DFT results

a free-standing (001) film of 6 cation layers cut from monoclinic (P21/c) ZrO2, 2×1 cell, bare, doped with 2 Nd for Zr and 1 O vacancy per 54 Å² cell, dopants in the outermost cation layer
functional: r2SCAN on r2SCAN+rVV10 geometries
remark: the same calculation in r2SCAN+rVV10 missed its lab check; includes a lasting rearrangement of the host; the doped film is only metastable with the dopants in the middle; includes a rearrangement of a face with the dopants in the middle
Nd dopant segregation energy from the center of the film (negative favors segregation): -0.665 eV per Nd